Calculated properties

Task: estimate the r2SCAN result for trigonal GaSiO3 [P-31m, #162].
Answer: hole effective mass (harmonic mean over directions) 0.604 m_0

Task: estimate the PBEsol result for triclinic Rb2InBiBr5Cl [P1, #1].
Answer: hole effective mass (harmonic mean over directions) 0.203 m_0 and excess enthalpy over a mechanical mixture of R3 Rb2InBiCl6 and R3 Rb2InBiBr6 0.318 meV atom⁻¹

Task: estimate the GLLB-SC result for orthorhombic MgGePAs [I212121, #24].
Answer: hole effective mass (harmonic mean over directions) 0.291 m_0

Q: What does LDA give for tetragonal ordered SrS0.2Se0.8 [I4/mmm, #139]?
A: The hole effective mass (harmonic mean over directions) is 0.419 m_0.

Task: estimate the TASK result for monoclinic ordered Zr0.75Ti0.25SiO4 [C2, #5].
Answer: hole effective mass (harmonic mean over directions) 1.651 m_0

Q: What does PBEsol give for monoclinic Tl2HgBr4 [C2/m, #12]?
A: The hole effective mass (harmonic mean over directions) is 0.725 m_0, the Voigt–Reuss–Hill shear modulus is 5.75 GPa, the modulus of elasticity (Hill average) is 15.17 GPa, the Voigt-Reuss-Hill Poisson ratio ν_VRH is 0.318 and the polycrystalline longitudinal sound velocity is 1.796 km/s.

Q: What does LAK give for PoGa2Se4 [I4/m]?
A: The hole effective mass (harmonic mean over directions) is 0.836 m_0.

Q: What does rev-vdW-DF2 give for monoclinic ordered Mo0.75W0.25O3 [Cm, #8] (remark: doubtful)?
A: The hole effective mass (harmonic mean over directions) is 1.750 m_0.

Task: estimate the PBEsol result for trigonal LaPbSbO6 [P312, #149] (remark: doubtful).
Answer: hole effective mass (harmonic mean over directions) 2.193 m_0

Q: What does rVV10 give for a freestanding sheet of rhombohedral CoO8Cl2 [R-3, #148] (2-layer)?
A: The hole effective mass (harmonic mean over directions) is 5.769 m_0 and the highest spin moment of any atom is 2.564 μ_B.

Q: What does PBEsol give for tetragonal SrAc2S2H4 [I4/mmm, #139]?
A: The hole effective mass (harmonic mean over directions) is 0.409 m_0, the Voigt–Reuss–Hill shear modulus is 40.14 GPa, the modulus of elasticity (Hill average) is 98.95 GPa, the C11 is 133.3 GPa and the C12 is 46.93 GPa.

Q: What does r2SCAN give for orthorhombic ordered In0.75Al0.25Sb0.25P0.5As0.25 [Ima2, #46]?
A: The hole effective mass (harmonic mean over directions) is 0.124 m_0 and the excess enthalpy over a mechanical mixture of Amm2 In3AlP3As and Amm2 In3AlSb3As is 38.83 meV atom⁻¹.

Q: What does PBEsol give for monoclinic MgLi2SiSTe3 [Cm, #8] (remark: doubtful)?
A: The hole effective mass (harmonic mean over directions) is 0.709 m_0.

Q: What does PBEsol+D3(BJ) give for monoclinic K2PbSeTe [P21/m, #11]?
A: The hole effective mass (harmonic mean over directions) is 0.662 m_0.

Q: What does HSE06 give for tetragonal BeCdSnSiP4 [I-4, #82]?
A: The hole effective mass (harmonic mean over directions) is 0.265 m_0 and the excess enthalpy over a mechanical mixture of I-4 BeCdSn2P4 and I-4 BeCdSi2P4 is 31.85 meV atom⁻¹.

Task: estimate the PBEsol+U result for MgMnBi2S4Br2 [C2/m] (remark: not the ground state; doubtful).
Answer: hole effective mass (harmonic mean over directions) 0.938 m_0

Q: What does r2SCAN+SOC give for orthorhombic CsRb2MgBr5 [Immm, #71] (remark: doubtful)?
A: The hole effective mass (harmonic mean over directions) is 2.299 m_0.

Q: What does r2SCAN+D3(BJ) give for triclinic Zn3P2O8 [P-1, #2]?
A: The hole effective mass (harmonic mean over directions) is 1.690 m_0.

Q: What does r2SCAN give for cubic Ba2ZrMnO6 [Fm-3m, #225] (remark: not the ground state; doubtful)?
A: The hole effective mass (harmonic mean over directions) is 1.229 m_0.

Q: What does GLLB-SC give for orthorhombic ordered Sn1.5Si1.5N4 [Imm2, #44]?
A: The hole effective mass (harmonic mean over directions) is 0.850 m_0.

Q: What does rVV10 give for GeAs2 [Pbam]?
A: The hole effective mass (harmonic mean over directions) is 0.364 m_0.

Task: estimate the r2SCAN+rVV10 result for a freestanding sheet of monoclinic CaSb2O4 [C2/m, #12] (2-layer).
Answer: hole effective mass (harmonic mean over directions) 1.433 m_0

Q: What does HSE06 give for orthorhombic FeGeOSe [Pca21, #29] (remark: not the ground state)?
A: The hole effective mass (harmonic mean over directions) is 0.583 m_0 and the highest spin moment of any atom is 3.428 μ_B.

Q: What does mTASK give for a freestanding sheet of monoclinic HfSSe [C2/m, #12] (3-layer)?
A: The hole effective mass (harmonic mean over directions) is 0.242 m_0.